Relaxed structures from a DFT study of interstitial H in amorphous SnO2

They can include metastable forms and reference structures, such as a clean host or a free molecule. Learned potentials proposed many of the starting structures, and made any amorphous part.

A periodic cell (1 H, 104 O and 52 Sn atoms, charge -1), relaxed in HSE06:
157
Lattice="12.6305 0 0 0 12.6305 0 0 0 12.6305" pbc="T T T"
Sn 12.043 4.616 0.059
Sn 4.38 6.411 0.12
O 1.118 1.311 0.153
Sn 8.566 5.878 0.16
O 3.794 1.109 0.284
Sn 2.699 2.879 0.283
O 0.571 11.154 0.396
O 9.521 7.735 0.545
O 6.1 11.74 0.458
Sn 5.757 1.017 0.88
Sn 1.113 7.715 0.889
Sn 9.03 11.998 0.908
O 1.143 4.032 0.953
O 5.915 3.022 1.14
O 3.69 4.726 1.116
O 6.824 5.503 1.052
O 12.215 6.381 1.101
O 2.345 9.291 1.327
O 5.084 9.604 1.382
O 11.427 3.591 1.718
O 8.067 10.474 1.748
O 9.71 5.623 1.773
O 4.678 7.038 1.947
O 7.716 0.606 2.014
Sn 10.762 7.395 2.13
O 12.319 8.807 2.051
O 2.392 11.916 2.071
O 2.59 2.306 2.284
O 2.15 6.982 2.389
Sn 1.025 10.412 2.418
Sn 6.103 10.975 2.436
O 10.33 11.723 2.423
O 8.471 3.488 2.521
O 5.044 0.16 2.683
Sn 0.633 3.077 2.707
Sn 6.646 4.287 2.652
Sn 3.756 8.658 2.748
Sn 3.265 5.504 2.986
O 9.286 8.461 3.041
O 0.346 1.182 3.117
Sn 3.135 0.711 3.324
Sn 10.289 4.321 3.253
O 10.203 1.782 3.519
Sn 8.273 1.784 3.597
Sn 9.231 10.376 3.6
O 5.065 4.915 3.734
Sn 11.369 0.254 3.834
O 2.017 4.218 3.851
O 2.154 9.345 3.873
O 5.039 9.908 3.883
O 6.468 2.538 3.956
O 7.457 5.991 3.983
O 10.592 6.432 3.963
O 12.589 11.175 3.958
O 12.134 3.997 4.13
O 7.376 10.963 4.105
O 3.964 7.256 4.374
O 3.965 1.891 4.801
Sn 8.904 7.307 4.756
O 1.344 6.524 4.873
Sn 5.751 6.546 4.863
O 2.443 12.261 4.891
O 9.369 4.05 4.959
O 9.938 11.706 4.971
O 6.932 8.15 5.317
O 9.372 9.243 5.365
O 7.956 1.146 5.519
Sn 0.798 4.784 5.518
Sn 1.787 8.279 5.558
Sn 6.368 10.1 5.609
O 5.475 12.083 5.589
O 12.08 0.566 5.696
Sn 5.886 1.453 5.698
Sn 0.648 11.615 5.915
O 1.155 2.765 6.124
O 0.034 8.309 6.402
O 1.997 10.23 6.371
Sn 3.676 11.541 6.354
Sn 3.184 2.723 6.536
O 2.722 4.732 6.571
O 9.114 6.358 6.571
O 5.26 3.085 6.7
O 5.504 5.817 6.679
Sn 10.047 4.385 6.774
O 4.794 9.834 6.794
Sn 9.735 10.687 6.788
O 11.957 4.871 6.86
O 10.518 2.374 6.979
O 11.764 10.78 6.958
O 3.775 0.81 7.135
O 3.002 7.839 7.096
O 7.649 10.544 7.212
Sn 12.467 1.772 7.279
Sn 8.732 1.526 7.422
O 8.19 3.565 7.37
O 1.146 0.206 7.573
O 6.766 1.149 7.733
Sn 3.695 6.102 7.723
Sn 6.375 4.285 7.96
O 10.114 8.968 7.955
O 9.615 12.391 8.001
Sn 12.178 9.106 8.078
O 3.308 11.204 8.337
Sn 8.932 7.203 8.391
O 2.531 2.525 8.512
Sn 3.846 9.266 8.602
O 4.518 4.6 8.781
Sn 2.749 0.412 8.915
O 7.27 5.842 8.911
O 4.739 7.441 8.919
O 7.423 8.391 8.999
O 10.271 4.536 9.053
O 12.496 7.349 9.068
O 12.218 2.07 9.171
Sn 7.272 10.373 9.307
O 2.348 5.757 9.352
O 9.131 1.782 9.582
O 2.245 8.816 9.608
O 12.275 10.271 9.634
Sn 6.194 1.179 9.69
O 6.49 3.173 9.686
O 5.333 10.077 9.792
Sn 2.944 3.895 9.87
H 10.422 8.87 9.909
O 7.413 12.274 9.864
O 4.345 0.83 9.962
Sn 11.029 6.275 9.958
O 9.197 10.468 10.026
Sn 6.254 7.112 10.19
Sn 9.573 12.462 10.182
Sn 1.411 7.252 10.423
O 1.666 0.143 10.57
Sn 9.697 3.405 10.593
O 10.5 8.322 10.715
O 11.49 12.472 10.935
Sn 0.17 1.502 10.969
O 0.043 5.712 11.032
O 1.577 3.158 11.102
O 5.535 5.544 11.334
O 7.928 7.169 11.351
O 4.084 3.452 11.466
O 7.191 9.864 11.501
Sn 12.084 10.421 11.549
O 11.367 2.922 11.612
O 6.427 1.622 11.692
Sn 6.143 3.626 11.73
O 8.148 4.041 11.743
O 10.265 5.316 11.67
O 5.088 8.028 11.671
O 0.403 8.53 11.807
Sn 8.945 9.038 11.813
O 3.486 10.941 11.786
O 9.063 0.488 12.012
Sn 5.212 10.078 12.023
O 2.461 6.824 12.147
O 10.245 10.45 12.52
Sn 2.326 12.283 12.602

A periodic cell (104 O and 52 Sn atoms), relaxed in r2SCAN:
156
Lattice="12.6305 0 0 0 12.6305 0 0 0 12.6305" pbc="T T T"
Sn 12.096 4.565 0.131
Sn 8.583 5.898 0.136
O 1.139 1.328 0.184
Sn 4.416 6.452 0.199
O 3.825 1.11 0.307
Sn 2.737 2.888 0.332
O 9.776 7.694 0.252
O 0.575 11.191 0.42
O 6.152 11.751 0.43
Sn 8.988 11.932 0.814
Sn 5.79 1.023 0.893
Sn 1.108 7.722 0.9
O 1.184 4.034 1.035
O 6.794 5.431 0.988
O 5.885 3.018 1.194
O 3.721 4.752 1.174
O 12.257 6.342 1.169
O 2.324 9.313 1.314
O 5.046 9.647 1.384
O 8.049 10.445 1.724
O 11.423 3.574 1.764
O 9.655 5.686 1.791
O 7.734 0.599 1.973
O 4.783 7.069 2.027
O 12.311 8.829 2.043
Sn 10.766 7.426 2.062
O 2.421 11.911 2.096
O 2.62 2.317 2.327
O 10.34 11.715 2.335
O 2.225 7.017 2.378
Sn 1.021 10.431 2.441
Sn 6.101 10.976 2.444
O 8.485 3.497 2.521
O 5.073 0.159 2.702
Sn 6.644 4.286 2.677
Sn 0.652 3.064 2.779
Sn 3.743 8.664 2.759
O 9.22 8.422 2.91
O 0.373 1.153 3.139
Sn 3.269 5.511 3.065
Sn 3.158 0.708 3.35
Sn 10.287 4.349 3.271
Sn 9.234 10.367 3.507
Sn 8.282 1.758 3.574
O 10.221 1.817 3.562
Sn 11.36 0.248 3.821
O 5.076 4.904 3.802
O 2.027 4.207 3.916
O 2.147 9.367 3.888
O 5.042 9.891 3.909
O 6.481 2.529 3.955
O 7.466 6.015 3.962
O 10.637 6.464 3.951
O 12.559 11.162 3.985
O 7.388 10.971 4.093
O 12.12 3.995 4.189
O 3.947 7.254 4.433
Sn 8.935 7.316 4.709
O 3.985 1.911 4.809
O 1.34 6.547 4.826
Sn 5.766 6.575 4.873
O 9.902 11.744 4.902
O 2.422 12.272 4.916
O 9.342 4.152 4.979
O 9.429 9.26 5.243
O 6.984 8.152 5.387
O 7.974 1.15 5.524
Sn 0.796 4.821 5.553
Sn 1.744 8.298 5.582
Sn 6.356 10.116 5.598
O 5.475 12.093 5.585
O 12.041 0.57 5.723
Sn 5.896 1.472 5.716
Sn 0.62 11.626 5.957
O 1.163 2.785 6.132
O 12.616 8.217 6.445
O 1.961 10.226 6.404
Sn 3.669 11.556 6.359
Sn 3.198 2.756 6.542
O 2.733 4.773 6.568
O 9.17 6.4 6.621
O 5.278 3.134 6.704
O 5.55 5.877 6.72
Sn 9.707 10.728 6.704
Sn 10.068 4.441 6.784
O 4.787 9.84 6.811
O 11.985 4.916 6.941
O 10.533 2.435 6.985
O 11.723 10.743 6.963
O 3.799 0.841 7.146
O 2.948 7.867 7.141
O 7.649 10.574 7.183
Sn 12.471 1.798 7.294
Sn 8.748 1.565 7.412
O 8.217 3.616 7.395
O 1.135 0.226 7.612
O 6.777 1.189 7.748
Sn 3.7 6.133 7.722
O 10.002 8.919 7.752
Sn 6.402 4.333 7.974
O 9.647 12.417 7.97
Sn 12.03 9.031 8.09
Sn 8.734 7.403 8.279
O 3.282 11.241 8.338
O 2.553 2.566 8.537
Sn 3.809 9.309 8.616
O 4.547 4.648 8.801
Sn 2.784 0.459 8.935
O 7.336 5.94 8.93
O 4.685 7.477 8.949
O 7.262 8.479 9.008
O 10.195 4.725 9.07
O 12.505 7.3 9.112
O 12.214 2.162 9.191
Sn 7.214 10.463 9.302
O 2.353 5.783 9.357
O 9.176 1.81 9.564
O 12.074 10.182 9.647
Sn 6.235 1.256 9.725
O 6.535 3.254 9.72
O 2.207 8.919 9.667
O 5.283 10.166 9.807
Sn 2.984 3.93 9.913
O 9.209 10.402 9.89
O 7.472 12.338 9.867
O 4.389 0.842 10
O 9.833 7.547 9.99
Sn 11.234 6.127 10.073
Sn 9.633 12.432 10.127
Sn 6.178 7.144 10.23
Sn 1.485 7.29 10.448
O 1.684 0.147 10.58
Sn 9.72 3.407 10.608
O 11.549 12.471 10.896
Sn 0.209 1.527 10.974
O 1.607 3.179 11.141
O 0.211 5.645 11.133
O 5.456 5.568 11.318
O 4.119 3.438 11.505
O 7.736 7.231 11.513
Sn 9.013 8.941 11.496
O 7.245 9.916 11.455
Sn 12.135 10.472 11.55
O 11.392 2.894 11.636
O 6.496 1.678 11.723
O 8.175 4.085 11.738
O 10.347 5.235 11.719
O 5.028 8.082 11.69
Sn 6.162 3.692 11.812
O 0.295 8.482 11.793
O 3.479 10.947 11.783
O 9.125 0.477 11.958
Sn 5.237 10.119 12.016
O 2.487 6.862 12.186
O 10.242 10.36 12.364
Sn 2.354 12.298 12.626
